Simulation summary

| Formula | Symmetry | Case | Functional | Result | lab value |
|---|---|---|---|---|---|
| HfFe2AlSb | P4mm, no. 99 | fixed HfFe2InSb cell | PBE | magnetic moment 0.0 μB per atom | - |
| Li8WO6 | R-3 | - | MACE-MPA-0 (machine-learned potential) | volume 9 Å³ per atom | - |
| Sc3InN4 | Pm-3m | -1.6% biaxial strain in the (001) plane | PBE | calculated band gap 0.4 eV | - |
| In3GaSe2S2 | P3m1, no. 156 | pressurized to 1.5 GPa | PBE+D3(BJ) | volume 25 Å³ per atom | - |
| Be3ZnSSe3 | R3m, no. 160 | - | PBEsol0 | calculated band gap 4.1 eV | - |
| AsNbS4 | Cm, no. 8 | - | r2SCAN+D3(BJ) | formation energy -0.5 eV per atom | - |
| cubic SrZrO3 | Pm-3m | - | LDA | Poisson's ratio (Hill average) 0.261; longitudinal speed of sound in a polycrystal 7.582 km/s; transverse speed of sound in a polycrystal 4.313 km/s; elastic Debye temperature 596.1 K | SrZrO3 (Pnma): Poisson's ratio = 0.25 |
| Sn2GeSi | P3m1 | -0.75% biaxial strain in the (0001) plane | PBE | energy relative to the unstrained cell 1.269 meV/atom; mean in-plane stress, positive in tension -0.891 GPa | - |